near-interface H interstitial in the m-HfO₂(001)/a-SiO₂ stack, 4.7 Å from interface 1 on the monoclinic HfO₂ side, bound to 1 O in charge state +1 and 3 Hf in charge state -1
functional: r²SCAN
remark: one site in one model; shallow levels aren't counted
lowest-formation-energy charge state at the VBM of monoclinic HfO₂: 1 e
q_stable (EF at CBM of m-HfO₂): -1 e